Computed values

[r2SCAN+rVV10] clean GaP(110) slab, etch step *GaBr2 + HBr(g) → *GaBr2-Br + H (on 1 P), where Br is shared with Ga (HBr splitting its H-Br bond; once the site has reacted with 2 HBr), cell area 1.25 nm² (remark: the saddle covers only a later part of the step): Bader charge of the reacting Ga atom at the transition state = 1.25 e, Bader charge of the reacting P atom at the transition state = -0.12 e, Bader charge of the reacting Br atom at the transition state = -0.60 e, Bader charge of the reacting H atom at the transition state = -0.45 e